PET-OMat-S (machine-learned potential) gives Al2CuRu [P4/mmm, tetragonal] a lowest zone-centre optic mode frequency (negative when imaginary) of 140.9 1/cm.

DFT-PBEsol gives ZrCe3O8 [C2/m, monoclinic] a lowest zone-centre optic mode frequency (negative when imaginary) of 53.25 1/cm.

DFT-PBEsol predicts that TiSiC2 [P3m1, trigonal] has a lowest zone-centre optic mode frequency (negative when imaginary) of 86.64 1/cm.

DFT-PBE gives InCu2ScO4 [P2/m, monoclinic] a lowest zone-centre optic mode frequency (negative when imaginary) of 44.87 1/cm, an average high-frequency dielectric constant of 5.604 and a static refractive index n(0) averaged over directions of 2.367.

SevenNet-0 (machine-learned potential) gives Al2CoFe [Pmc2_1, orthorhombic] a lowest zone-centre optic mode frequency (negative when imaginary) of 75.43 1/cm.

PET-OMAD-S (machine-learned potential) gives Al3CuPt [P3m1, trigonal] ((0001) plane strained biaxially by +2%) a lowest zone-centre optic mode frequency (negative when imaginary) of 92.40 1/cm.

DFT-PBEsol gives K3PCl6 [Fm-3m, cubic] a lowest zone-centre optic mode frequency (negative when imaginary) of -64.90 1/cm.

PET-OMAD-S (machine-learned potential) predicts that YRh3C [Pm-3m] (+3% uniaxial strain along [111]) has a lowest zone-centre optic mode frequency (negative when imaginary) of 115.1 1/cm.

PET-OMat-S (machine-learned potential) gives ordered Cd0.75Zn0.25S [P-43m, cubic] a lowest zone-centre optic mode frequency (negative when imaginary) of 56.31 1/cm.

GFN1-xTB (tight binding) predicts that Ge5C3 [P-43m, cubic] (uniaxial strain ∥ [001]: +1%) has a lowest zone-centre optic mode frequency (negative when imaginary) of 113.3 1/cm.

DFT-PBE predicts that WC-type molybdenum phosphide has a lowest zone-centre optic mode frequency (negative when imaginary) of 393.7 1/cm.

DFT-PBEsol predicts that AuCu3-type Ga3Sc has a lowest zone-centre optic mode frequency (negative when imaginary) of 134.5 1/cm.